crystal; case; functional; remark; co-adsorption energy of both molecules before reaction (negative if bound) [eV]; reaction energy (from the separated reactants to the separated products) [eV]; reaction energy (from the separated reactants to the adsorbed products, before desorption) [eV]
bare α-quartz SiO2(0001), closed by siloxane bridges; etch step (*O)4Si + HF(g) + HF(g) → (*O)3SiF + *OH + HF(g) (HF breaking the Si-O back bond, with a second HF as the proton's relay), 1.44 nm² cell; RPBE//r2SCAN+rVV10; not checked against measurements; -0.18; -0.85; 0.19